Calculated properties

orthorhombic Cu₃OsCl₈ in C222, No. 21 by r2SCAN meta-GGA -> magnitude of the spin contribution to the copper magnetic moment in the presence of SOC 0.36 μ_B, magnitude of the spin contribution to the osmium magnetic moment in the presence of SOC 0.78 μ_B, net μ_spin (SOC) 2.87 μB per formula unit
monoclinic K₃NpSb₂Se₆ in C2/m, No. 12 by r²SCAN+rVV10 -> magnitude of the spin contribution to the neptunium magnetic moment in the presence of SOC 3.59 μ_B
tetragonal Zr₂TaFe in P4mm, No. 99 by r2SCAN meta-GGA -> magnitude of the spin contribution to the tantalum magnetic moment in the presence of SOC 0.23 μ_B, magnitude of the spin contribution to the iron magnetic moment in the presence of SOC 1.78 μ_B, net μ_spin (SOC) 1.31 μB per formula unit
EuTl2Sn in Cmcm by r2SCAN meta-GGA -> magnitude of the spin contribution to the europium magnetic moment in the presence of SOC 6.86 μ_B
tetragonal PuMg₂H₇ in P4₁2₁2, No. 92 by r2SCAN meta-GGA -> magnitude of the spin contribution to the plutonium magnetic moment in the presence of SOC 4.11 μ_B, net μ_spin (SOC) 4.87 μB per formula unit
orthorhombic TaFeRuPt in Pmmm, No. 47 by r2SCAN meta-GGA -> magnitude of the spin contribution to the tantalum magnetic moment in the presence of SOC 0.27 μ_B, magnitude of the spin contribution to the iron magnetic moment in the presence of SOC 2.83 μ_B, magnitude of the spin contribution to the ruthenium magnetic moment in the presence of SOC 0.32 μ_B, net μ_spin (SOC) 2.71 μB per formula unit
monoclinic K₂USb₂S₆ in C2/m, No. 12 by r²SCAN+rVV10 -> magnitude of the spin contribution to the uranium magnetic moment in the presence of SOC 1.77 μ_B
triclinic InPuSn₂Cl₈ in P1̄, No. 2 by r²SCAN+rVV10 -> magnitude of the spin contribution to the plutonium magnetic moment in the presence of SOC 4.55 μ_B, net μ_spin (SOC) 4.85 μB per formula unit